| Compound | Symmetry | Case | Method | Remark | Result |
|---|---|---|---|---|---|
| free pair of neutral fluorine and indium atoms | - | lowest state found, referenced to the free atoms | scalar-relativistic Hartree-Fock | not checked against measurements | pair interaction energy at an interatomic distance of 0.2 Å 8205.8 eV; pair interaction energy at an interatomic distance of 0.25 Å 5055.3 eV; pair interaction energy at an interatomic distance of 0.3 Å 3312.9 eV; pair interaction energy at an interatomic distance of 0.35 Å 2297.1 eV; pair interaction energy at an interatomic distance of 0.4 Å 1656.3 eV; pair interaction energy at an interatomic distance of 0.45 Å 1209.4 eV |
| adsorbed CH₃NH on Si–Ti-terminated C54-TiSi₂(131) (lattice constants ordered a < b < c) | - | - | rev-vdW-DF2 | - | net atoms-in-molecules (AIM) charge of the adsorbate -0.72 e; ΔΦ_ads at an area of 1.11 nm² per adsorbate -0.43 eV; harmonic ν_max of the adsorbate 3347 cm-1 |
| a-SiO₂ with a surface OH coverage of 4.1 per nm² | - | reaction O-H* + MoCl5 → O-MoCl4* + HCl at a full inhibitor layer of pinacolborane (bound by HBpin + H* → BC6H12O2* + H2; 2.8 per nm²), supercell area of 1.45 nm² | r²SCAN+rVV10 | not checked against measurements; one patch of a glass that a learned potential made; the reference layer relaxed to a lower form; the slab has a lower form | TS energy relative to separated reactants 1.60 eV; E_a from the adsorbed state 2.22 eV; ΔE‡ shift of the TS level by the inhibitor (inhibited − uninhibited, best site on each) 2.02 eV; adsorbed-product state energy with respect to the isolated reactants 1.31 eV; net reaction energy with reactants and products at infinite separation 1.54 eV |
| chlorine-terminated silicon (100) in the 2×1 reconstruction (one Cl at each end of every dimer) | - | one impact of a neutral 25 eV Ar atom, incident along the normal, aimed at a point 0.1 Å from the highest Si atom, on a line that passes 0.75 Å from Cl 1.9 Å above the top and 0.10 Å from Si at the top, slab at 0 K | PBEsol on r²SCAN geometries | not checked against measurements; a longer run might end differently; one trajectory, not a mean; too near zero to tell its sign | total-energy difference, final state (relaxed slab, departed species at rest) minus initial state (undisturbed slab, free projectile) -0.02 eV |
| acetylacetone (enol) adsorbed on θ-TaN(0001), with a full layer of NH in the places of the next N | - | undissociated, 1.12 molecules/nm² | vdW-DF2 | not checked against measurements; an idealized termination | E_ads (negative for stable adsorption) -0.55 eV |
| S-decorated O vacancy near the interface of amorphous Al₂O₃ on amorphous InGaZnO₄ | - | at a depth of 2.0 Å in amorphous Al₂O₃ from interface 1 | HSE06 hybrid DFT | one site in one model; one charge is only metastable; this method missed its lab check | +2/+1 CTL referenced to the VBM of amorphous InGaZnO₄ 3.10 eV |
| Al₀.₂₅Ga₀.₇₅N/Si₃N₄ heterostructure formed on the polar surfaces of Al₀.₂₅Ga₀.₇₅N | - | N atom (bonded to 3 Si at 1.73 to 1.86 Å; 3.0 Å from the defect's centre; 3.9 Å into the amorphous Si3N4 from the interface at the N face (000-1) of Al0.25Ga0.75N) at an N vacancy (charge +2; spin moment 1 μB; 1.8 Å into the amorphous Si3N4 from the interface at the N face (000-1) of Al0.25Ga0.75N) in a stack | HSE06 ΔSCF | atoms' shifts narrowly missed their lab check; one small model of the interface; the mean of any spin-split line; includes this model's interface dipole | N 1s binding energy shift referenced to the average in the interior of defect-free Al₀.₂₅Ga₀.₇₅N 1.26 eV |
| amorphous Si₃N₄ surface with 4.3 NH₂ nm⁻² and 4.3 NH nm⁻² | - | reaction NH2* + MeSH → SMe* + NH3 (MeSH = methanethiol), 1.16 nm² supercell, gas pressure 10 Pa | transition-state theory on HSE06-D3(BJ)//r²SCAN+rVV10 | r2SCAN+rVV10 missed its lab check on sticking probabilities; its edge-sharing tetrahedra may be unusually reactive; one patch of a glass that a learned potential made; the slab has a lower form | activation energy of the reaction from the adsorbed state, from the local Arrhenius slope at 250 °C 1.16 eV; log k (base 10, k in s⁻¹) for the surface reaction from the adsorbed state at 250 °C 0.6; log10 of the back-reaction rate constant in s⁻¹ at 250 °C 0.1; log10 of the reaction probability per surface collision at 250 °C -9.6 |
| NiAl | Pm3̄m | vacancy-mediated W diffusion, replacing aluminum, with an aluminum-site vacancy as its partner | RPBE on r²SCAN geometries | not checked against measurements | solute–vacancy binding enthalpy at 0 K (positive when the pair is bound) 0.31 eV |
| V_O defect in amorphous In-Ga-Zn oxide, In/Ga/Zn = 2/1/2 | - | averaged over samples | DD-PBE0 | a learned potential made the glass; not checked against measurements | +2/0 transition level depth below the conduction band edge, from the global-minimum site of each charge state 0.07 eV |
| amorphous In-Ga-Zn oxide (In:Ga:Zn = 3:1:2) | - | In atom (bonded to 6 O; 3.56 Å from the defect) at an O vacancy holding one H (charge +1; as H on metal; the missing O was bonded to 2 In, 1 Ga and 1 Zn; nearest metals Zn at 2.0 Å, In at 2.1 Å, Ga at 2.3 Å, In at 2.5 Å and Zn at 3.2 Å) | HSE06 on r²SCAN geometries | such values missed their lab check, which had only other elements; a learned potential made the glass | ¹¹⁵In C_Q -119 MHz |
| Ni adatom on Si-terminated fluorite NiSi2(111) | - | unreconstructed surface, lowest-energy termination | r²SCAN + transition-state theory with r²SCAN vibrations | this method missed its lab check on pure metals' adatoms; a lower path may exist; this ideal face wouldn't be stable in equilibrium | log10 D_defect (cm²/s) at 300 °C -15.9 |
| Al | Fm3̄m | substitutional-interstitial Cu-O pair (Cu on the Al site), periodic simulation cell of 108 sites | PBEsol on rescaled r²SCAN geometries | not checked against measurements; takes r2SCAN's k-mesh correction, which is too large for this functional; may not be converged with the k-mesh | binding energy (most stable structure identified, positive for attraction and negative for repulsion) 0.039 eV |
| amorphous In-Ga-Zn-O (In:Ga:Zn = 1:3:2) | - | Ga atom (bonded to 4 O; 3.12 Å from the defect) at an O vacancy holding one H (charge -1; as H on metal; the missing O was bonded to 1 In and 2 Ga; nearest metals Ga at 1.8 Å, Ga at 2.0 Å, Ga at 2.8 Å, In at 3.0 Å and Zn at 3.3 Å) | r2SCAN meta-GGA | such values missed their lab check; a learned potential made the glass; metals trap two of the electrons, and in HSE06 such forms are almost never as stable as charge +1; includes a lasting rearrangement of the glass | C_Q(⁷¹Ga) 17.1 MHz; η (EFG) 0.68 |
| gas-phase dissociation W(OMe) → W + OCH3 | - | - | CCSD(T)//ωB97X-D3(BJ) | not checked against measurements; includes a large, rough spin-orbit shift; a ground state's spin is unsure | BDE at 0 K 4.05 eV |
| gas-phase reaction WF6 + SiH(OSiH3)3 → WHF5 + SiF(OSiH3)3 | - | second reactant: a molecular model of a hydride; surface modeled: silica | ωB97X-D3(BJ) | - | r(W–F) of the reacting bond in the first reactant 1.84 angstrom; first-reactant Mayer bond order for the W–F bond that undergoes reaction 1.09; net charge on the W atom in reactant 1 by Hirshfeld partitioning 0.99 e; Si–H bond length (reacting bond, second reactant) 1.47 angstrom; MBO(Si–H) for the reacting bond in the second reactant 0.97; Si Hirshfeld charge (reaction site, second reactant) 0.56 e |
| the product complex of the gas-phase ligand exchange Cu(acac)2 + AlCl3 → Cu(acac)Cl + Al(acac)Cl2 | - | doublet; acac: acetylacetonate | PBE0-D3(BJ)//ωB97X-D3(BJ) | not checked against measurements | 298 K enthalpy referenced to the isolated reactants -176.6 kJ mol⁻¹ |
| low-density non-crystalline InGaZnO₄ (mass density 4.75 g/cm³) | - | O atom (bonded to 2 In and 1 Zn; 2.74 Å from the defect) at an O vacancy holding one H (charge +1; as H on metal; the missing O was bonded to 2 In and 1 Zn; nearest metals In at 1.7 Å, In at 2.4 Å, Ga at 3.1 Å, Zn at 3.3 Å and In at 3.6 Å) | r2SCAN meta-GGA | not checked against measurements; a learned potential made the glass; without the cell's charged background, about 0.2 eV higher per unit of positive charge; with the core hole its sign may differ | O 1s BE shift (initial state only) vs. mean O BE of the defect-free film -0.02 eV; initial-state oxygen 1s core-electron binding energy minus that of the same atom without the defect 0.35 eV |
| Ru | P6₃/mmc | unsupported (112̄0) film with a thickness of 1.35 nm, made, 10-monolayer film, J ∥ [11̄00], 300 K | PBEsol on rescaled r²SCAN geometries | not checked against measurements; functionals differ widely on its moments | Sharvin conductance per unit width with E_F shifted by -0.2 eV 11.7 G₀/nm; Sharvin conductance per unit width with E_F shifted by -0.1 eV 13.6 G₀/nm; Sharvin conductance per unit width with E_F shifted by +0.1 eV 13.8 G₀/nm; Sharvin conductance per unit width with E_F shifted by +0.2 eV 15.6 G₀/nm |
| B1 ZrN | - | Bᵢ diffusion, path: the lowest for long-range travel | DFT (PBEsol) | not checked against measurements | diffusion barrier 2.39 eV |
| O dangling bond (backed by one Hf) with added H near the interface of amorphous HfO2 on monolayer WSe2 | - | at a depth of 1.3 Å in amorphous HfO₂ from interface 1 | HSE06+D3(BJ) | one site in one model | net spin magnetic moment in charge state 0 0.00 μB |
| gaseous CrO2⁺ | - | doublet, cation of: chromium dioxide | ωB97X-D3(BJ) | - | Hirshfeld partial charge on chromium 1.28 e; net charge on each O atom from Hirshfeld population analysis -0.14 e; spin population (Hirshfeld) of the chromium atom 1.28; unpaired spin population on each oxygen from Hirshfeld analysis -0.14 |
| Nb | Im3̄m | interstitial H (Hᵢ), ground-state configuration, H adjacent to 4 Nb, H₂ gas as the H reservoir | r²SCAN+rVV10 on rescaled r²SCAN geometries | - | heat of solution without zero-point correction -0.52 eV; dissolution energy with r2SCAN zero-point correction -0.42 eV |
| Ni3Sn | P63/mmc | r2SCAN structure | r²SCAN + Boltzmann transport with a constant relaxation time | this method missed its lab check on Hall coefficients for a constant mean free path; the mean Hall coefficient's sign depends on the scattering that is assumed; so anisotropic that a polycrystal's value can lie far from the mean | ordinary R_H (B ∥ a, B → 0, 295 K) 0.082 ×10⁻¹⁰ m³/C; normal Hall coefficient at 295 K in a weak magnetic field parallel to c (negative for n-type conduction) -1.52 ×10⁻¹⁰ m³/C; ordinary Hall coefficient R_0 in the weak-field limit at 295 K, averaged over directions (negative for electron-like carriers) -0.453 ×10⁻¹⁰ m³/C |
| slab of Ge(110) whose top-layer atoms are each capped with one H | - | etch step (*Ge)(*GeH)2GeH + HCl(g) → (*Ge)(*GeH)GeHCl + *GeH2 (HCl breaking the Ge-Ge chain bond), in-plane cell area of 1.36 nm² | r²SCAN+rVV10 | - | change Δp in the outward component of the cell's electric dipole moment from the starting surface to the activated complex -0.69 e Å; transition-state Hirshfeld charge of the reacting chlorine atom -0.34 e; transition-state Hirshfeld charge of the reacting hydrogen atom -0.04 e; Δμ_⊥ per cell (initial surface → adsorbed products, outward positive) -0.19 e Å |
| methylated silica glass (SiCOH) with three Si atoms for every two methyl groups (simulation cell Si₂₇C₁₈O₄₅H₅₄) | - | reaction Si-O + NH3 → Si-NH2 + H-O of one molecule with one Si-O bond, in the reactant complex for cleavage of one typical Si–O bond (length 1.61 Å, Si–O–Si angle 145°, Si center bound to 4 O, departing O to 2 Si) | r²SCAN+rVV10 | the glass is a bond-switching model | Bader charge on the attacked Si atom 3.28 e; AIM charge on the departing oxygen atom -1.64 e; Bader charge on the N atom of the molecule -1.20 e; q_Bader(transferred H) 0.39 e |
| V single atom on freestanding 1H-MoS₂ (monolayer) with a 21.8° tilt grain boundary of 5-7 dislocation cores and Mo-Mo bonds | - | at the energy maximum along the penetration reaction coordinate | r²SCAN+rVV10 | - | ΔE_def(sheet) 1.79 eV |
| amorphous In-Ga-Zn-O (In:Ga:Zn = 1:1:2) | - | H atom (neighbours Zn at 1.73 Å (which has 3 O), Zn at 1.96 Å (4 O); nearest O at 2.28 and 2.52 Å) at interstitial H (charge 0; as H on metal; nearest metals Zn at 1.7 Å, Zn at 2.0 Å, Ga at 2.6 Å, Ga at 3.3 Å and In at 3.3 Å) | LAK on r²SCAN geometries | a learned potential made the glass; the structure isn't a minimum in HSE06; this form is never the stable one in HSE06 | ¹H isotropic hyperfine coupling constant 743 MHz; ¹H hyperfine interaction along the principal axis of weakest coupling 742 MHz; intermediate-magnitude principal value of the ¹H hyperfine tensor 743 MHz; principal hyperfine parameter A_ii of ¹H (largest in magnitude) 746 MHz |
| the gas-phase abstraction RhF6 + H → RhF5 + HF | - | - | ωB97X-D3(BJ) | - | 298 K reaction entropy at 1 bar 64.6 J/(mol K); zero-point energy difference (products minus reactants) 16.0 kJ mol⁻¹ |
| BPSG dielectric containing three boron and two phosphorus atoms per 14 silicon atoms (represented by Si₂₈B₆P₄O₇₅) | - | one Kr atom, min.-energy site, 1 cell, d(center–nearest atom) = 3.06 Å in pristine glass, min. contact d(Kr···O) = 3.18 Å | r²SCAN on r²SCAN+rVV10 geometries | not checked against measurements; the glass is a bond-switching model | insertion energy (from the gas phase, negative when bound) -0.02 eV |
| 5-atom Ru cluster on the bare m-ZrO₂(1̄11) surface | - | most stable configuration found, no reaction with the surface | rev-vdW-DF2 | the same calculation in r2SCAN+rVV10 missed its lab check; rests on an intact structure that is metastable against reacting with the surface | binding energy per atom relative to isolated adatoms (positive = bound) 1.59 eV; adatom detachment energy (one atom, final state an isolated adatom) 2.69 eV |
| monoclinic HfO2 | P21/c | interstitial Cr | DD-RSH-CAM | a lower state may be missing; less sure for a partly filled d or f shell; this method missed its lab check | (+4/+3) transition level above the valence band 0.60 eV; (+4/+3) transition level below the conduction band 6.18 eV; (+3/+2) triple donor level above the valence band 2.62 eV; (+3/+2) triple donor level below the conduction band 4.17 eV; (+2/+1) double donor level above the valence band 5.00 eV; (+2/+1) double donor level below the conduction band 1.78 eV |